Computed values

compound	space group	method	result
VCrGa	I4mm, #107	r2SCAN meta-GGA	avg. Bader charge (V) 0.56 e; avg. Bader charge (Cr) -0.01 e; avg. Bader charge (Ga) -0.55 e
Sc₄Bi₂AsSe	P2/m, #10	r2SCAN meta-GGA	avg. Bader charge (Sc) 1.59 e; avg. Bader charge (Bi) -1.50 e; avg. Bader charge (As) -1.85 e; avg. Bader charge (Se) -1.51 e